| crystal | symmetry | system | functional | energy of formation [eV per atom] |
|---|---|---|---|---|
| Cs2Au2Sn | I41/amd | - | r²SCAN | -0.34 |
| Co3Rh5 | P63/mmc | - | PBEsol | 0.06 |
| TiMo2Be2C4 | R-3m | - | r²SCAN | -0.41 |
| AlSn3Sb3 | Pnma | - | r2SCAN+rVV10 | 0.08 |
| PrZn3WN5 | Pna21 | - | r²SCAN | -0.57 |
| Sr7Tc9O27 | P-31m | - | r²SCAN | -2.25 |
| Mn2Ga6P | P4/mmm | - | r²SCAN | 0.15 |
| CuAs2 | P21/c | - | r²SCAN | -0.01 |
| YZrAsS5 | Pna21 | - | r2SCAN+rVV10 | -1.45 |
| ScHfMn3Co | Cm | - | r²SCAN | -0.18 |
| Ti2Fe3Ga | P63/mmc | - | r²SCAN | -0.32 |
| Ta2W3Mo2 | R-3m | - | r²SCAN | -0.13 |
| BaHfSnTe5 | P21/m | - | r²SCAN | -0.88 |
| ZrTi2C | C2/m | - | r²SCAN | -0.53 |
| KNaMo2O6 | P4/mmm | - | r²SCAN | -2.21 |
| AuAlWO6 | C2/m | - | r²SCAN | -1.92 |
| Mo9Si | P4/m | no spin | r²SCAN | -0.03 |
| Hg2Ni2O7 | Fd-3m | - | r²SCAN | -0.49 |
| BiPtO4 | Pbcn | - | r2SCAN+rVV10 | -0.92 |
| Ca2OSe | Cmcm | - | r²SCAN | -2.70 |
| Tl4O(CO3) | P-1 | - | r²SCAN | -1.02 |
| Ta5N3 | P63/mmc | - | r²SCAN | -0.91 |
| Eu3Dy2Si3 | Cmm2 | - | r²SCAN | -0.65 |
| Ag3InGeO5 | C2/m | - | r²SCAN | -1.06 |